First-principles data

* In-Ga-O in the amorphous phase (In:Ga at. ratio 1:5), Ga atom (bonded to 4 O at 1.85 to 1.89 Å) (the lower in coupling of 2 such), quenched structure 2, no defects: HSE06 on r2SCAN geometries (remark: such values missed their lab check; a learned potential made the glass) gallium-71 quadrupolar coupling C_Q 12.4 MHz
* amorphous phase of In-Ga-Zn-O with 1:3:6 cation stoichiometry, Ga atom (bonded to 4 O; 3.47 Å from the defect) at interstitial H (charge -1; as H on metal; nearest metals Zn at 1.7 Å, In at 1.8 Å, In at 2.7 Å, Zn at 3.3 Å and In at 3.4 Å): HSE06 on r2SCAN geometries (remark: such values missed their lab check; a learned potential made the glass; usually not the lowest form at this charge) gallium-71 quadrupolar coupling C_Q -15.1 MHz
* a-InGaZnO4 (low density, 5.24 g/cc), Ga atom (neighbours O at 1.83, 1.83 and 1.87 Å; H at 1.62 Å; nearest metal Ga at 3.03 Å; 1.62 Å from the defect) at an O vacancy holding one H (charge -1; as H on metal; the missing O was bonded to 2 In and 1 Ga; nearest metals Ga at 1.8 Å, In at 2.2 Å, In at 2.5 Å, Ga at 3.2 Å and In at 3.5 Å): HSE06 on r2SCAN geometries (remark: such values missed their lab check; a learned potential made the glass; metals trap two of the electrons, and in HSE06 such forms are almost never as stable as charge +1; includes a lasting rearrangement of the glass) gallium-71 quadrupolar coupling C_Q 10.1 MHz, asymmetry parameter η of the electric field gradient tensor 0.41
* amorphous In-Ga-Zn oxide (In:Ga:Zn = 1:1:2), Ga atom (bonded to 4 O; 3.76 Å from the defect) at an O vacancy (charge 0; the missing O was bonded to 1 In, 1 Ga and 2 Zn; nearest metals In at 1.5 Å, Zn at 2.2 Å, Zn at 2.3 Å, Ga at 2.7 Å and Zn at 3.5 Å): HSE06 on r2SCAN geometries (remark: such values missed their lab check; a learned potential made the glass) gallium-71 quadrupolar coupling C_Q -7.7 MHz
* amorphous phase of In-Ga-Zn-O with 3:2:1 cation stoichiometry, Ga atom (neighbours O at 1.82, 1.85, 1.85 and 1.86 Å; nearest metal Ga at 2.90 Å; 2.41 Å from the defect) at interstitial H (charge +1; as a hydroxyl; nearest metals Ga at 2.4 Å, Zn at 2.5 Å, Ga at 3.1 Å, In at 3.2 Å and Zn at 3.7 Å): HSE06 on r2SCAN geometries (remark: such values missed their lab check; a learned potential made the glass) gallium-71 quadrupolar coupling C_Q 18.9 MHz, asymmetry parameter η of the electric field gradient tensor 0.41
* In-Ga-O in the amorphous phase (In:Ga at. ratio 1:1), Ga atom (bonded to 4 O; 3.32 Å from the defect) at an O vacancy holding two H (charge 0; as two H on metals; the missing O was bonded to 1 In and 2 Ga; nearest metals Ga at 1.9 Å, Ga at 2.0 Å, In at 2.2 Å, In at 3.5 Å and Ga at 3.7 Å): LAK on r2SCAN geometries (remark: such values missed their lab check; a learned potential made the glass) gallium-71 quadrupolar coupling C_Q 24.3 MHz
* amorphous phase of In-Ga-Zn-O with 10:1:1 cation stoichiometry, Ga atom (bonded to 5 O; 3.99 Å from the defect) at an O vacancy holding one H (charge -1; as H on metal; the missing O was bonded to 3 In and 1 Zn; nearest metals In at 1.7 Å, In at 2.0 Å, In at 2.3 Å, In at 3.5 Å and In at 3.9 Å): HSE06 on r2SCAN geometries (remark: such values missed their lab check; a learned potential made the glass; it may ionize in a larger cell; metals trap two of the electrons, and in HSE06 such forms are almost never as stable as charge +1) gallium-71 quadrupolar coupling C_Q 16.8 MHz
* amorphous In-Ga-Zn oxide (In:Ga:Zn = 2:2:1), Ga atom (bonded to 4 O at 1.83 to 1.88 Å) (the lower in coupling of 2 such), defect-free, quenched sample 1: LAK on r2SCAN geometries (remark: such values missed their lab check; a learned potential made the glass) gallium-71 quadrupolar coupling C_Q -18.1 MHz
* amorphous phase of In-Ga-Zn-O with 3:1:2 cation stoichiometry, Ga atom (bonded to 4 O; 3.95 Å from the defect) at interstitial H (charge -1; as H on metal; nearest metals In at 1.7 Å, Ga at 2.9 Å, In at 3.0 Å, In at 3.4 Å and In at 3.4 Å): r²SCAN (remark: such values missed their lab check; a learned potential made the glass; usually not the lowest form at this charge) gallium-71 quadrupolar coupling C_Q -18.5 MHz, asymmetry parameter η of the electric field gradient tensor 0.73
* amorphous phase of In-Ga-Zn-O with 1:1:4 cation stoichiometry, Ga atom (neighbours O at 1.83, 1.86 and 1.92 Å; H at 1.56 Å; nearest metal Zn at 2.85 Å; 1.56 Å from the defect) at interstitial H (charge -1; as H on metal; nearest metals Ga at 1.6 Å, Zn at 2.6 Å, Zn at 2.9 Å, Zn at 3.0 Å and Zn at 3.0 Å): HSE06 on r2SCAN geometries (remark: such values missed their lab check; a learned potential made the glass; usually not the lowest form at this charge) gallium-71 quadrupolar coupling C_Q 22.5 MHz, asymmetry parameter η of the electric field gradient tensor 0.64
* amorphous phase of In-Ga-Zn-O with 4:1:1 cation stoichiometry, Ga atom (bonded to 5 O; 2.70 Å from the defect) at interstitial H (charge +1; as a hydroxyl; nearest metals In at 2.7 Å, Ga at 2.7 Å, In at 2.7 Å, In at 2.8 Å and In at 2.9 Å): r²SCAN (remark: such values missed their lab check; a learned potential made the glass) gallium-71 quadrupolar coupling C_Q -15.6 MHz, asymmetry parameter η of the electric field gradient tensor 0.63
* amorphous In-Ga-Zn oxide (In:Ga:Zn = 5:1:6), Ga atom (bonded to 4 O at 1.82 to 1.88 Å), defect-free, quenched sample 4: r²SCAN (remark: such values missed their lab check; a learned potential made the glass) gallium-71 quadrupolar coupling C_Q 25.6 MHz, asymmetry parameter η of the electric field gradient tensor 0.08
* amorphous phase of In-Ga-Zn-O with 2:1:1 cation stoichiometry, Ga atom (bonded to 4 O; 3.66 Å from the defect) at interstitial H (charge +1; as a hydroxyl; nearest metals In at 2.4 Å, In at 2.5 Å, Ga at 2.6 Å, In at 2.8 Å and In at 3.0 Å): r²SCAN (remark: such values missed their lab check; a learned potential made the glass) gallium-71 quadrupolar coupling C_Q 21.6 MHz, asymmetry parameter η of the electric field gradient tensor 0.43
* amorphous phase of In-Ga-Zn-O with 2:3:1 cation stoichiometry, Ga atom (bonded to 5 O at 1.88 to 2.11 Å), quenched structure 1, no defects: LAK on r2SCAN geometries (remark: such values missed their lab check; a learned potential made the glass) gallium-71 quadrupolar coupling C_Q -9.3 MHz
* amorphous phase of In-Ga-Zn-O with 1:3:2 cation stoichiometry, Ga atom (bonded to 4 O; to 5 O without the defect; 2.36 Å from the defect) at an O vacancy (charge 0; the missing O was bonded to 1 In and 3 Ga; nearest metals Ga at 1.4 Å, Ga at 1.5 Å, Ga at 2.4 Å, In at 2.4 Å and Ga at 3.2 Å): HSE06 on r2SCAN geometries (remark: such values missed their lab check; a learned potential made the glass) gallium-71 quadrupolar coupling C_Q -13.1 MHz
* amorphous phase of In-Ga-Zn-O with 3:1:1 cation stoichiometry, Ga atom (bonded to 5 O; 3.74 Å from the defect) at interstitial H (charge -1; as H on metal; nearest metals In at 1.9 Å, In at 1.9 Å, Ga at 2.7 Å, Zn at 3.0 Å and Zn at 3.0 Å): HSE06 on r2SCAN geometries (remark: such values missed their lab check; a learned potential made the glass; usually not the lowest form at this charge; includes a lasting rearrangement of the glass) gallium-71 quadrupolar coupling C_Q 16.0 MHz